| compound | system | theory | remark | oxygen-17 quadrupolar coupling C_Q [MHz] | asymmetry parameter η of the electric field gradient tensor |
|---|---|---|---|---|---|
| non-crystalline InGaZnO₄ | O atom (neighbours Ga at 1.87 Å (which has 4 O), In at 2.16 Å (5 O), Zn at 2.26 Å (5 O), In at 2.34 Å (5 O); 2.39 Å from the defect) at an O vacancy (charge +2; the missing O was bonded to 3 In and 1 Zn; nearest metals Zn at 1.7 Å, In at 2.2 Å, In at 2.3 Å, Ga at 3.1 Å and Ga at 3.3 Å) | DFT (r2SCAN) | such values missed their lab check; a learned potential made the glass; includes a lasting rearrangement of the glass | -3.30 | 0.39 |